With r²SCAN+rVV10, we obtain for the band of the symmetric C-H stretch of CH3 bonded to N (3 modes per cell) at the reacting site before the step O-H* + O-Hf(NEtMe)3* → (O)2Hf(NEtMe)2* + HNEtMe (earlier: Hf(NEtMe)4 binds at O-H and loses NEtMe as HNEtMe) on amorphous SiO2 with 4.1 OH per nm² (1.5 nm² cell) (remark: such values missed their lab check in r2SCAN+rVV10; one small patch, and a learned potential made the glass) a ν̃_harm of the band's lowest-wavenumber component of 2942 cm⁻¹ and a max. harmonic freq. in the band of 2955 cm⁻¹.